compound  symmetry  functional  calculated energy band gap [eV]
Cd2Mn3O8  R-3m  HSE  3.1